Simulation summary

AgCuAl (P2_1/m, monoclinic), (010) surface, 6.6 Å thick layer / optPBE-vdW (remark: doubtful) / average DOS within approximately ±0.2 eV of the Fermi level 0.376 states/eV per atom
pseudowollastonite-type SrSiO3, substitutional Nb impurity at the Si site (site 2 of 2), 1/6 substitution / r²SCAN (remark: doubtful: two programs disagree under PBEsol) / maximum site-projected spin moment 0.435 μ_B
PdNi2Sn4 (C2/m, monoclinic), (110) surface, 11.6 Å thick layer / HSE12s / theoretical band gap E_g 0.0 eV
Tl2ReBr6 (C2/m, monoclinic) / vdW-DF2 (remark: not the ground state) / conduction-band effective mass 0.80 m_0
Po (R-3m, rhombohedral), neutral interstitial C atom, supercell of 32 atoms / r²SCAN / average DOS within approximately ±0.4 eV of the Fermi level 0.580 states/eV per atom
Ag7Au2Cu (Pm) / GGA-PBEsol / average DOS within approximately ±0.4 eV of the Fermi level 0.258 states/eV per atom / highest Gamma-point phonon wavenumber of the calculated cell 182.3 cm-1
La5P4Sb (C2/m), (100) surface, 12.4 Å film / r2SCAN+SOC / VBM depth below vacuum 2.8 eV
CaVGe3 (P6_3/mmc, hexagonal) / PET-OMAD-S (machine-learned potential) / enthalpy of formation -0.4 eV per atom